Calculated properties

formula  symmetry  method  E_f [eV atom⁻¹]
TaO2(ClO2)  P21/m  r2SCAN+rVV10  -1.6